First-principles data

Q: What does BEEF-vdW give for Mg$_7$HfB$_6$O$_{18}$ [R$\bar{3}$, No. 148] (compare: mixture)?
A: The formation energy calculated with the BEEF-vdW functional is -2.706 eV per atom, the standard deviation σ$_{BEEF}$ of the formation energy E$_f$ is 0.287 eV per atom, the ensemble error estimate for the energy with respect to the mixture of competing phases is 7 meV atom⁻¹ and the proportion of ensemble members predicting it to be more stable than the competing-phase mixture is 0.00 %.